{"formula": "wurtzite ZnS", "sg": "P63mc", "case": "+2% biaxial strain in the (0001) plane, other dimensions held", "xc": "Stillinger-Weber (force field)", "strain energy [meV per atom]": 7.645, "mean in-plane stress σ∥ (positive = tensile) [GPa]": 2.993}
{"formula": "orthorhombic MgNi2P", "sg": "Pnma, orthorhombic", "case": "-1% axial strain in the [001] direction", "xc": "PBEsol", "mean atomic volume [Å³ per atom]": 12.4}